InTaF8 [Cmmm]
functional: r²SCAN+rVV10
magnetization M: 0.00 μ_B/atom

NaLaCO4 [Pnma, No. 62]
functional: HSE
calculated minimum direct energy gap: 6.16 eV

Hg(NO3)2 [Ccce], (010) surface, another cut
functional: r²SCAN+D4
remark: perhaps lowered by a distortion
E_surf: 0.31 J/m²

PbSiC2 [P3m1, No. 156], (11-20)-oriented surface
functional: r²SCAN
E_surf: 1.05 J/m²

Li18Cd11Sn9SbHS39 [P1], neutral Cd vacancy
functional: r²SCAN
net magnetic moment of the vacancy supercell relative to the pristine supercell: 0.00 μ_B

Ta6In3C4 [R3m, No. 160]
functional: r²SCAN
E_form: -0.53 eV/atom

Zn3CoSe4 [I-42m, No. 121]
functional: r²SCAN
incompressibility: 65 GPa

GdAl23Si6O48 [Pm, No. 6]
functional: r²SCAN
average volume per atom: 9.8 Å³ per atom

MgHfIr2 [Fm-3m, No. 225], (110)-oriented surface
functional: r²SCAN
E_surf: 2.32 J/m²

FeRhAl2 [I4/mmm, No. 139], (213)-oriented surface
functional: r²SCAN
WF: 4.48 eV

Lu6Fe4Pd5 [Cmmm, No. 65], (100)-oriented surface
functional: r²SCAN
E_surf: 1.56 J/m²

WNi10Cu6Al [Pmm2, No. 25]
functional: r²SCAN
average volume per atom: 11.2 Å³ per atom